Simulation summary

Crystal	Symmetry	System	Theory	Result
L12 MnPd3	Pm-3m	(111) surface, 8.9 Å film	GGA-PBEsol	mean NN distance 2.678 angstrom; film thickness measured between the outermost atomic centers 6.677 angstrom; min. internuclear distance 2.671 angstrom
AuAsTe	Cm	(010) surface, 8.0 Å film	GGA-PBEsol	mean NN distance 2.591 angstrom; film thickness measured between the outermost atomic centers 6.547 angstrom; min. internuclear distance 2.506 angstrom
orthorhombic Mg2Y2Cu(100)	Ibam	12.7 Å slab	r2SCAN meta-GGA	mean NN distance 2.838 angstrom; film thickness measured between the outermost atomic centers 11.57 angstrom; min. internuclear distance 2.717 angstrom
hexagonal Ba2CuZn(10-10)	P63/mmc	11.6 Å slab	r2SCAN meta-GGA	mean NN distance 2.917 angstrom; film thickness measured between the outermost atomic centers 10.20 angstrom; min. internuclear distance 2.502 angstrom
Mo2SSe2Te	Cm	sheet, 1 layer	HSE06+D3	mean NN distance 2.478 angstrom; vertical distance between the top and bottom atoms 3.495 angstrom; lattice constant a 3.288 angstrom; b-axis lattice constant 5.681 angstrom
tetragonal MgAgBi(001)	P4/nmm	13.7 Å slab	r2SCAN meta-GGA	mean NN distance 2.943 angstrom; film thickness measured between the outermost atomic centers 11.03 angstrom; min. internuclear distance 2.887 angstrom
hexagonal TaIrCo(10-10)	P63/mmc	7.3 Å slab	r2SCAN meta-GGA	mean NN distance 2.384 angstrom; film thickness measured between the outermost atomic centers 5.850 angstrom; min. internuclear distance 2.236 angstrom
tetragonal HfCo2B2(100)	I4/mmm	5.1 Å slab	r2SCAN meta-GGA	mean NN distance 2.070 angstrom; film thickness measured between the outermost atomic centers 3.409 angstrom; min. internuclear distance 1.788 angstrom
orthorhombic ScAg2Zn(001)	Cmcm	9.2 Å slab	r2SCAN meta-GGA	mean NN distance 2.797 angstrom; film thickness measured between the outermost atomic centers 7.040 angstrom; min. internuclear distance 2.756 angstrom
monoclinic SrMg2I6	C2/m	2D form, 2-layer	HSE06+D3	mean NN distance 2.959 angstrom; vertical distance between the top and bottom atoms 10.81 angstrom; mean interlayer distance 7.185 angstrom
CaRhBi	Pnma	(010) surface, 7.0 Å film	r2SCAN meta-GGA	mean NN distance 2.773 angstrom; film thickness measured between the outermost atomic centers 4.957 angstrom; min. internuclear distance 2.666 angstrom
tetragonal RbK2NbO4(100)	I-42m	11.8 Å slab	GGA-PBEsol	mean NN distance 2.165 angstrom; film thickness measured between the outermost atomic centers 10.02 angstrom; min. internuclear distance 1.849 angstrom
tetragonal Y3Co2Ni(110)	P4/mmm	9.4 Å slab	r2SCAN meta-GGA	mean NN distance 2.791 angstrom; film thickness measured between the outermost atomic centers 7.292 angstrom; min. internuclear distance 2.714 angstrom
TiIrGe	Pnma	(001) surface, 14.7 Å film	r2SCAN meta-GGA	mean NN distance 2.522 angstrom; film thickness measured between the outermost atomic centers 13.53 angstrom; min. internuclear distance 2.408 angstrom
Pd2Sn3	P63/mmc	(0001) surface, 13.0 Å film	r2SCAN meta-GGA	mean NN distance 2.712 angstrom
In2GaAlSe6	C2/c	(001) surface, 5.3 Å film	HSE06 hybrid DFT	mean NN distance 2.439 angstrom; film thickness measured between the outermost atomic centers 3.588 angstrom; min. internuclear distance 2.313 angstrom
monoclinic Sc3Te4(001)	C2/m	12.6 Å slab	r2SCAN meta-GGA	mean NN distance 2.801 angstrom; film thickness measured between the outermost atomic centers 12.09 angstrom; min. internuclear distance 2.660 angstrom
ScTaCo2Bi2	Pmn21	(010) surface, 8.6 Å film	HSE06 hybrid DFT	mean NN distance 2.500 angstrom; film thickness measured between the outermost atomic centers 7.037 angstrom; min. internuclear distance 2.271 angstrom
VIr2	I41/amd	(101) surface, 11.2 Å film	GGA-PBEsol	mean NN distance 2.549 angstrom; film thickness measured between the outermost atomic centers 10.25 angstrom; min. internuclear distance 2.427 angstrom
monoclinic CaZnAs(001)	C2/m	12.7 Å slab	r2SCAN meta-GGA	mean NN distance 2.687 angstrom; film thickness measured between the outermost atomic centers 9.801 angstrom; min. internuclear distance 2.552 angstrom
BaInGe	P3m1	(11-20) surface, 9.1 Å film	r2SCAN meta-GGA	mean NN distance 2.962 angstrom; film thickness measured between the outermost atomic centers 7.391 angstrom; min. internuclear distance 2.625 angstrom
monoclinic ordered In0.6Ga0.4P(100)	C2	9.0 Å slab	r2SCAN meta-GGA	mean NN distance 2.422 angstrom; film thickness measured between the outermost atomic centers 9.185 angstrom; min. internuclear distance 2.231 angstrom
orthorhombic HfCoSi(010)	Pnma	9.5 Å slab	r2SCAN meta-GGA	mean NN distance 2.394 angstrom; film thickness measured between the outermost atomic centers 8.005 angstrom; min. internuclear distance 2.233 angstrom
RbClF	I4/mmm	(110) surface, 8.4 Å film	HSE06 hybrid DFT	mean NN distance 2.420 angstrom; film thickness measured between the outermost atomic centers 5.993 angstrom; min. internuclear distance 2.025 angstrom
monoclinic YWN3(010)	C2/m	7.1 Å slab	HSE06 hybrid DFT	mean NN distance 1.905 angstrom; film thickness measured between the outermost atomic centers 5.880 angstrom; min. internuclear distance 1.767 angstrom
hexagonal Ca2CuAl3(10-10)	P63/mmc	4.8 Å slab	r2SCAN meta-GGA	mean NN distance 2.834 angstrom; film thickness measured between the outermost atomic centers 3.805 angstrom; min. internuclear distance 2.605 angstrom
tetragonal MoNi2Si2(100)	P4/mbm	16.8 Å slab	r2SCAN meta-GGA	mean NN distance 2.378 angstrom; film thickness measured between the outermost atomic centers 15.54 angstrom; min. internuclear distance 2.255 angstrom
triclinic SnAu2F8	P-1	2D form, 2-layer	r2SCAN+D3(BJ)	mean NN distance 1.938 angstrom; vertical distance between the top and bottom atoms 7.482 angstrom; mean interlayer distance 4.355 angstrom
YSc2Pd3	P4/mmm	(110) surface, 9.4 Å film	r2SCAN meta-GGA	mean NN distance 2.749 angstrom; film thickness measured between the outermost atomic centers 7.488 angstrom; min. internuclear distance 2.679 angstrom
tetragonal Sc3BiTe2(110)	I4/mmm	11.7 Å slab	r2SCAN meta-GGA	mean NN distance 2.900 angstrom; film thickness measured between the outermost atomic centers 9.642 angstrom; min. internuclear distance 2.832 angstrom
monoclinic Y6AsN2S2(110)	C2/m	10.6 Å slab	r2SCAN meta-GGA	mean NN distance 2.431 angstrom; film thickness measured between the outermost atomic centers 9.438 angstrom; min. internuclear distance 2.176 angstrom
Ag3SiTe4	Pmn21	(010) surface, 7.6 Å film	r2SCAN meta-GGA	mean NN distance 2.613 angstrom; film thickness measured between the outermost atomic centers 5.730 angstrom; min. internuclear distance 2.529 angstrom